When the aqueous oxidation of the Si-Si bond of Si(OH)3-SiH3 (a cluster model of silicon) by H2O2 with HF (3 further explicit waters, etchant at 1 mol/L, its parts already together, multistep oxidation) is calculated with B3LYP-D4/C-PCM (remark: this method missed its lab check), the Gibbs energy rise at 25 °C (between the two points that set ωB97M-V's barrier) is 76.7 kJ/mol.
When the aqueous cleavage of the Si-C bond of Si(OH)3-CH2NH2 (a cluster model of a low-k film, as made or after a plasma) by water (in neat water with 3 additional explicit waters, associative route) is calculated with B3LYP-D4/C-PCM (remark: this method missed its lab check), the Gibbs energy rise at 25 °C (between the two points that set ωB97M-V's barrier) is 109.0 kJ/mol.
When the aqueous cleavage of the Si-Si bond of SiH2-SiH2 in the ring SiH2(SiH2)4 (a cluster model of amorphous silicon) by F⁻ (associative pathway, 3 additional explicit waters, etchant concentration 1 mol/L) is calculated with B3LYP-D4/C-PCM (remark: this method missed its lab check), the Gibbs energy rise at 25 °C (between the two points that set ωB97M-V's barrier) is 102.8 kJ/mol.
We ran B3LYP-D4/C-PCM on acid-mediated hydrolysis of the silicon–bromine bond by aqueous H₃O⁺ on a halogen-etched silicon surface modeled as a Si(SiH₃)₃–Br cluster (associative pathway, 3 additional explicit waters, etchant concentration 1 mol/L) (remark: this method missed its lab check; rough, as its top isn't a saddle; probably too high, as the hydronium must stay beside the bond) and found that its Gibbs energy rise at 25 °C (between the two points that set ωB97M-V's barrier) is 90.5 kJ/mol.
When HF₂⁻-mediated Ge–O bond breaking with NH₄⁺ participation in the GeO₂ model compound Ge(OH)₃-OGe(OH)₃ in water (associative mechanism, 3 additional explicit waters, preformed etchant complex at 1 mol/L) is calculated with B3LYP-D4/C-PCM (remark: this method missed its lab check), the Gibbs energy rise at 25 °C (between the two points that set ωB97M-V's barrier) is 11.2 kJ/mol.
We ran B3LYP-D4/C-PCM on the aqueous cleavage of the Si-O bond of Si(OCH3)2(CH2OC(O)(CH2CH2CH3))-OCH3 by acid hydrolysis with H3O⁺ (associative pathway, 3 additional explicit waters, etchant concentration 1 mol/L) (remark: this method missed its lab check; probably too high, as the hydronium must stay beside the bond) and found that its Gibbs energy rise at 25 °C (between the two points that set ωB97M-V's barrier) is 73.2 kJ/mol.
We ran B3LYP-D4/C-PCM on the aqueous cleavage of the Si-O bond of Si(CH3)3-OSi(OH)3 (a cluster model of a silylated oxide or low-k film) by water (helped by acetic acid) (3 more waters included explicitly, 1 mol dm⁻³ etchant, proceeds directly with no adduct) (remark: this method missed its lab check) and found that its Gibbs energy rise at 25 °C (between the two points that set ωB97M-V's barrier) is 93.6 kJ/mol.
When the aqueous cleavage of the Si-N bond of Si(OH)2-NH in the ring Si(OH)2NH(SiH2NH) (a cluster model of silicon nitride) by HF with H3O⁺ (associative mechanism, 3 additional explicit waters, preformed etchant complex at 1 mol/L) is calculated with B3LYP-D4/C-PCM (remark: this method missed its lab check; ωB97M-V's Si-N barriers are far below those from measured etch rates), the Gibbs energy rise at 25 °C (between the two points that set ωB97M-V's barrier) is 4.8 kJ/mol.
When the NH₃-assisted Si-O hydrolysis step in aqueous etching of SiO₂ (modeled by the SiF₃-OSi(OH)₃ cluster) (associative pathway, 3 additional explicit waters, etchant concentration 1 mol/L) is calculated with B3LYP-D4/C-PCM (remark: this method missed its lab check), the Gibbs energy rise at 25 °C (between the two points that set ωB97M-V's barrier) is 67.5 kJ/mol.
When the aqueous cleavage of the In-O bond of [In(OH)3-OSi(OH)3]⁻ (a cluster model of a silicate of In) by HF with H3O⁺ (3 further explicit waters, etchant at 1 mol/L, its parts already together, a path on which the metal first binds the new group) is calculated with B3LYP-D4/C-PCM (remark: this method missed its lab check; the metal has fewer neighbors than in many solids, so may react far more easily than its film; the metal may hold too few waters; ωB97M-V's barriers on metals are below measured ones; forms with a further bridge, which can be much lower, were left out), the Gibbs energy rise at 25 °C (between the two points that set ωB97M-V's barrier) is 29.7 kJ/mol.
When the aqueous cleavage of the Si-C bond of Si(OH)3-CH2Cl (a cluster model of a low-k film, as made or after a plasma) by water (3 further explicit waters, in pure water, associative path) is calculated with B3LYP-D4/C-PCM (remark: this method missed its lab check), the Gibbs energy rise at 25 °C (between the two points that set ωB97M-V's barrier) is 173.8 kJ/mol.
When the aqueous Ge(SiH₃)₂F-SiH₃ + HF reaction (Ge–Si cleavage, SiGe cluster model) (associative pathway, 3 additional explicit waters, etchant concentration 1 mol/L) is calculated with B3LYP-D4/C-PCM (remark: this method missed its lab check; ωB97M-V's barriers for Ge and SiGe are far above those from measured etch rates), the Gibbs energy rise at 25 °C (between the two points that set ωB97M-V's barrier) is 169.8 kJ/mol.
We ran B3LYP-D4/C-PCM on the cleavage of the Si–N bond of the silicon nitride cluster model Si(NH₂)(OH)₂-NH₂ by HF in aqueous solution (associative pathway, 3 additional explicit waters, etchant concentration 1 mol/L) (remark: this method missed its lab check; ωB97M-V's Si-N barriers are far below those from measured etch rates) and found that its Gibbs energy rise at 25 °C (between the two points that set ωB97M-V's barrier) is 36.8 kJ/mol.
We ran B3LYP-D4/C-PCM on the aqueous oxidation of the Si-Si bond of SiH3-SiH3 (a cluster model of silicon) by H2O2 with HF (+3 explicit H2O, [preassociated etchant] = 1 M, one-step oxidation) (remark: this method missed its lab check) and found that its Gibbs energy rise at 25 °C (between the two points that set ωB97M-V's barrier) is 124.8 kJ/mol.
When the aqueous cleavage of the Si-O bond of Si(OH)2-O in the ring Si(OH)2O(SiH2O) (a cluster model of strained SiO2) by water (in neat water with 3 additional explicit waters, associative route) is calculated with B3LYP-D4/C-PCM (remark: this method missed its lab check), the Gibbs energy rise at 25 °C (between the two points that set ωB97M-V's barrier) is 16.9 kJ/mol.
We ran B3LYP-D4/C-PCM on the HF-assisted Ge-Si hydrolysis step in aqueous etching of SiGe (modeled by the GeH₂(SiH₃)-SiH₃ cluster) (3 more waters included explicitly, 1 mol dm⁻³ etchant, proceeds directly with no adduct) (remark: this method missed its lab check; ωB97M-V's barriers for Ge and SiGe are far above those from measured etch rates) and found that its Gibbs energy rise at 25 °C (between the two points that set ωB97M-V's barrier) is 189.1 kJ/mol.
We ran B3LYP-D4/C-PCM on Si–O bond cleavage in Si(OSiH₃)F₂-OSiH₃ (SiO₂ cluster model) by HF with acetic acid in aqueous solution (associative mechanism, 3 additional explicit waters, preformed etchant complex at 1 mol/L) (remark: this method missed its lab check) and found that its Gibbs energy rise at 25 °C (between the two points that set ωB97M-V's barrier) is 46.2 kJ/mol.
We ran B3LYP-D4/C-PCM on HF₂⁻-mediated Si–O bond scission in the SiO₂ model cluster Si(OSiH₃)(OH)₂-OH in water (associative pathway, 3 additional explicit waters, etchant concentration 1 mol/L) (remark: this method missed its lab check) and found that its Gibbs energy rise at 25 °C (between the two points that set ωB97M-V's barrier) is 52.9 kJ/mol.
We ran B3LYP-D4/C-PCM on the attack of OH⁻ on Si(OH)₃-OHf(OH)₃ (a cluster representing hafnium silicate) that breaks the Si–O bond in water (associative pathway, 3 additional explicit waters, etchant concentration 1 mol/L) (remark: this method missed its lab check; the metal has fewer neighbors than in many solids, so may react far more easily than its film; the metal may hold too few waters; forms with a further bridge, which can be much lower, were left out) and found that its Gibbs energy rise at 25 °C (between the two points that set ωB97M-V's barrier) is 91.2 kJ/mol.
We ran B3LYP-D4/C-PCM on the aqueous cleavage of the Ga-O bond of [Ga(OH)3-OSi(OH)3]⁻ (a cluster model of a silicate of Ga) by HF with H3O⁺ (pathway with the new ligand coordinating to the metal first, 3 additional explicit waters, preformed etchant complex at 1 mol/L) (remark: this method missed its lab check; the metal has fewer neighbors than in many solids, so may react far more easily than its film; the metal may hold too few waters; ωB97M-V's barriers on metals are below measured ones; forms with a further bridge, which can be much lower, were left out) and found that its Gibbs energy rise at 25 °C (between the two points that set ωB97M-V's barrier) is 31.2 kJ/mol.
We ran B3LYP-D4/C-PCM on HF₂⁻-mediated Si–Ge bond scission in the SiGe model cluster SiH₂(OH)-GeH₃ in water (associative pathway, 3 additional explicit waters, etchant concentration 1 mol/L) (remark: this method missed its lab check; ωB97M-V's barriers for Ge and SiGe are far above those from measured etch rates) and found that its Gibbs energy rise at 25 °C (between the two points that set ωB97M-V's barrier) is 51.9 kJ/mol.
When the aqueous cleavage of the B-O bond of [B(OH)F2-OSiH3]⁻ (a cluster model of borosilicate glass) by OH⁻ (3 further explicit waters, etchant at 1 mol/L, dissociative path) is calculated with B3LYP-D4/C-PCM (remark: this method missed its lab check; continuum solvation is poor at so high a charge), the Gibbs energy rise at 25 °C (between the two points that set ωB97M-V's barrier) is 88.4 kJ/mol.
When the aqueous cleavage of the Si-O bond of Si(NHSiH3)(OSiH3)(OH)-OSiH3 (a cluster model of silicon oxynitride) by HF (3 further explicit waters, etchant at 1 mol/L, associative path) is calculated with B3LYP-D4/C-PCM (remark: this method missed its lab check), the Gibbs energy rise at 25 °C (between the two points that set ωB97M-V's barrier) is 62.0 kJ/mol.
When the aqueous oxidation of the Ge-Ge bond of GeH2(GeH3)-GeH3 (a cluster model of germanium) by H2O2 with HF (+3 explicit H2O, [preassociated etchant] = 1 M, one-step oxidation) is calculated with B3LYP-D4/C-PCM (remark: this method missed its lab check; B3LYP-D4 and ωB97M-V disagree, so the saddle may be misplaced; ωB97M-V's barriers for Ge and SiGe are far above those from measured etch rates), the Gibbs energy rise at 25 °C (between the two points that set ωB97M-V's barrier) is 137.2 kJ/mol.
When the aqueous cleavage of the Si-N bond of Si(OSi(OH)3)(OH)2-NHSiH3 (a cluster model of nitride with silica on it) by HF with H3O⁺ (3 further explicit waters, etchant at 1 mol/L, its parts already together, associative path) is calculated with B3LYP-D4/C-PCM (remark: this method missed its lab check; ωB97M-V's Si-N barriers are far below those from measured etch rates), the Gibbs energy rise at 25 °C (between the two points that set ωB97M-V's barrier) is 20.9 kJ/mol.
We ran B3LYP-D4/C-PCM on the cleavage of the Si–Si bond in the Si cluster model Si(SiH₃)₂(OH)-SiH₃ by aqueous F⁻ (associative pathway, 3 additional explicit waters, etchant concentration 1 mol/L) (remark: this method missed its lab check) and found that its Gibbs energy rise at 25 °C (between the two points that set ωB97M-V's barrier) is 88.1 kJ/mol.
We ran B3LYP-D4/C-PCM on the aqueous cleavage of the Sb-O bond of Sb(OH)2-OSb(OH)2 (a cluster model of the native oxide of a III-V compound of Sb) by F⁻ (3 further explicit waters, etchant at 1 mol/L, associative path) (remark: this method missed its lab check) and found that its Gibbs energy rise at 25 °C (between the two points that set ωB97M-V's barrier) is 56.3 kJ/mol.
When In–O hydrolysis (cluster: In(OH)₂(H₂O)-OIn(OH)₂(H₂O), model for: In₂O₃, reagent and solvent: water) (hydrolysis in pure water, 3 additional explicit water molecules) is calculated with B3LYP-D4/C-PCM (remark: this method missed its lab check; the metal has fewer neighbors than in many solids, so may react far more easily than its film; the metal may hold too few waters; ωB97M-V's barriers on metals are below measured ones; forms with a further bridge, which can be much lower, were left out), the Gibbs energy rise at 25 °C (between the two points that set ωB97M-V's barrier) is 35.6 kJ/mol.
When the aqueous oxidation of the Si-Si bond of SiHF2-SiH3 (a cluster model of silicon) by HO2⁻ (3 further explicit waters, etchant at 1 mol/L, multistep oxidation) is calculated with B3LYP-D4/C-PCM (remark: this method missed its lab check; another path, with a much lower barrier, may be taken instead), the Gibbs energy rise at 25 °C (between the two points that set ωB97M-V's barrier) is 27.2 kJ/mol.
When the aqueous cleavage of the In-O bond of In(OH)2(H2O)-OSn(OH)3 (a cluster model of an oxide of In, Ga, Zn or Sn, such as IGZO or ITO) by HCl (pathway with the new ligand coordinating to the metal first, 3 additional explicit waters, preformed etchant complex at 1 mol/L) is calculated with B3LYP-D4/C-PCM (remark: this method missed its lab check; the metal has fewer neighbors than in many solids, so may react far more easily than its film; the metal may hold too few waters; ωB97M-V's barriers on metals are below measured ones; forms with a further bridge, which can be much lower, were left out), the Gibbs energy rise at 25 °C (between the two points that set ωB97M-V's barrier) is 43.6 kJ/mol.
When the aqueous-phase reaction of HF₂⁻ with Si(OH)₃-SiH₂OH (Si cluster model) that breaks the Si-Si bond (associative pathway, 3 additional explicit waters, etchant concentration 1 mol/L) is calculated with B3LYP-D4/C-PCM (remark: this method missed its lab check), the Gibbs energy rise at 25 °C (between the two points that set ωB97M-V's barrier) is 79.7 kJ/mol.
We ran B3LYP-D4/C-PCM on the aqueous cleavage of the Si-O bond of Si(OSiH3)2(SiH3)-OSiH3 (a cluster model of silicon's native oxide) by acid hydrolysis with H3O⁺ (3 further explicit waters, etchant at 1 mol/L, associative path) (remark: this method missed its lab check; probably too high, as the hydronium must stay beside the bond) and found that its Gibbs energy rise at 25 °C (between the two points that set ωB97M-V's barrier) is 100.7 kJ/mol.